{"formula": "ZnSnP2 (110) on a CuGaSe2 (110) substrate", "xc": "r2SCAN+rVV10", "remark": "not checked against measurements", "VBM of ZnSnP2 relative to CuGaSe2 [eV]": -0.29, "CBM of ZnSnP2 relative to CuGaSe2 [eV]": 0.43}
{"formula": "NbRuSb (110) with a Te (10-10) overlayer", "xc": "r2SCAN+rVV10", "separation work [J/m2]": 1.76, "shortest interfacial contact distance [Å]": 2.73, "interface dipole [eV]": 0.72}
{"formula": "P6/mmm ThIr5(10-10) on P-1 HfZrO4(101) [baddeleyite (-101)]", "xc": "r2SCAN+rVV10", "remark": "this method failed a lab check: work of separation", "separation work [J/m2]": 2.21}
{"formula": "Sb2Se3 (100) on a ZnSnAs2 (110) substrate", "xc": "r2SCAN+rVV10 with HSE06 band edges", "VBM of Sb2Se3 relative to ZnSnAs2 [eV]": -0.73, "CBM of Sb2Se3 relative to ZnSnAs2 [eV]": -0.03}
{"formula": "IrP3 (100) on a SrHfO3 (101) substrate", "xc": "r2SCAN+rVV10 with HSE06 band edges", "VBM of IrP3 relative to SrHfO3 [eV]": 3.25, "CBM of IrP3 relative to SrHfO3 [eV]": -1.80}
{"formula": "CoAl on AlAs(110)", "xc": "r2SCAN with HSE06 band edges", "remark": "this method failed a lab check: a barrier's change between two contacts on one III–V crystal; this method failed a lab check: a barrier's change between two nitrides or other such compounds on Si or Ge", "electron injection barrier [eV]": 0.59, "hole injection barrier [eV]": 1.41}
{"formula": "HfSiO4 (110) with a SmRh (110) overlayer", "xc": "r2SCAN+rVV10", "shortest interfacial contact distance [Å]": 2.25, "interface dipole [eV]": -0.93}
{"formula": "HfRh3 contact to BAs (001)", "xc": "r2SCAN with HSE06 band edges", "remark": "this method failed its lab check", "electron injection barrier [eV]": 1.31, "hole injection barrier [eV]": 0.45}
{"formula": "Ba0.5Sr0.5ZrO3/PbHfO3 on PbHfO3(001)", "xc": "a dielectric-dependent hybrid + spin-orbit coupling", "VBM of Ba0.5Sr0.5ZrO3 relative to PbHfO3 [eV]": -1.119, "calculated energy gap of Ba0.5Sr0.5ZrO3 [eV]": 5.488, "calculated energy gap of PbHfO3 [eV]": 3.484}
{"formula": "V2AlC (0001) with an AlB2 (0001) overlayer", "xc": "r2SCAN+rVV10", "separation work [J/m2]": 5.53, "shortest interfacial contact distance [Å]": 2.13, "contact potential difference [eV]": 1.13}
{"formula": "I4/mcm Ta2Ni(211) on F-43m CdTe(110)", "xc": "r2SCAN+rVV10 with HSE06 band edges", "remark": "this method failed a lab check: a barrier's change between two metals on one substrate", "electron injection barrier [eV]": 0.21, "hole injection barrier [eV]": 1.08}
{"formula": "In0.1875Ga0.8125As0.4375P0.5625–In0.4375Ga0.5625As0.25P0.75 heterointerface, coherently strained to (001)-oriented GaAs", "xc": "HSE06 + spin-orbit coupling", "CBM of In0.4375Ga0.5625As0.25P0.75 relative to In0.1875Ga0.8125As0.4375P0.5625 [eV]": -0.081, "VBM of In0.1875Ga0.8125As0.4375P0.5625 relative to In0.4375Ga0.5625As0.25P0.75 [eV]": 0.079, "calculated energy gap of In0.1875Ga0.8125As0.4375P0.5625 [eV]": 1.650, "calculated energy gap of In0.4375Ga0.5625As0.25P0.75 [eV]": 1.648}